Within r²SCAN, a (100) slab of Ba2CaS3 (space group Immm) (6.4 Å slab) is found to have an electron affinity of 2.11 eV.

TaIr2Co (space group Ama2) was studied in r2SCAN+rVV10, where its density of states within about 0.4 eV of the Fermi level equals 0.564 states/eV per atom.

Within r²SCAN, Hg_In (10-fold site) in BaRh2In9 (space group P6/mmm) (substituted fraction x = 1/18) is found to have a lattice constant a of 8.885 Å, a lattice constant c of 4.295 Å, a mean distance from the doped site to its 10 nearest neighbours of 3.230 Å and a change in volume per atom of -0.359 %.

Within HSE06, neutral V_Si (site 2 of 3) in Sr2Pt3AuSi4 (space group P-4m2) (40 atoms per supercell, pure elements as reference) (remark: doubtful: it includes the strain energy of another functional's geometry) is found to have a formation energy of 1.48 eV.

Within PBEsol+SOC, neutral Fe_Ru in RuFe2Al3 (space group P4/mmm) (24 atoms per supercell) is found to have a density of states within about 0.4 eV of the Fermi level of 0.909 states/eV per atom, a net spin moment of the cell of 11.53 μB, a largest spin moment on one atom of 1.558 μB and a largest orbital moment on one atom, in size of 0.046 μB.

Within r2SCAN+rVV10, neutral C_i in Au2Cu2Sn3Bi (space group P3m1) (32 atoms per supercell, pure elements as reference) (remark: doubtful) is found to have a formation energy of 3.84 eV.

Mn2Pd6Ag (space group C2/m) was studied in PET-OMat-S (machine-learned potential) (remark: not the ground state; without LO-TO splitting), where its highest zone-center phonon equals 196 cm-1.

Within r²SCAN, neutral Se_S (site 2 of 3) in a sheet of NbWS3Se (36 atoms per supercell, pure elements as reference) is found to have a formation energy of 0.42 eV.